First-principles data

With r2SCAN+rVV10, we obtain for a neutral Co-on-Mn antisite in MnCo4In [F-43m] (24-atom cell, from the pure elements) an energy of formation of 1.12 eV.

With MACE-MPA-0 (machine-learned potential), we obtain for a neutral aluminum-on-antimony antisite (Al(Sb)) (site 4 of 6) in AlIn6PSb6 [#1] (28 atoms per supercell, pure elements as reference) an energy of formation of 1.20 eV.

Calculations on a neutral Au interstitial in Y2Pt3AuAl4 [P-4m2] (30-atom cell) with r2SCAN yield a largest host-atom relaxation distance of 2.347 Å.

With PBEsol, we obtain for the (110) surface of RbSnCl2I [P21/m] (9.2 Å film) a surface formation energy of 0.09 J/m².